First-principles data

Calculations on bis(ethylcyclopentadienyl)ruthenium adsorbed on a full inhibitor layer of hexamethyldisilazane (bound by SiMe3(NHSiMe3) + H* → SiC3H9* + SiC3H11N; 0.7 per nm²) on SiOCH model surface of methylated a-SiO₂ (2.8 Si-CH₃/nm², 1.4 OH/nm²) (supercell area of 1.45 nm²) with transition-state theory on r2SCAN+rVV10 (remark: not checked against measurements; one patch of a glass that a learned potential made; the slab may have a lower form; with estimated vibrations) yield an Arrhenius activation energy for molecular desorption (250 °C) of 0.60 eV, a log10 of the prefactor of molecular desorption in s⁻¹ at 250 °C of 18.2, a log10 k_des (k_des in s⁻¹) for desorption of the intact molecule at 150 °C of 11.0 and a log10 k_des (k_des in s⁻¹) for desorption of the intact molecule at 250 °C of 12.4.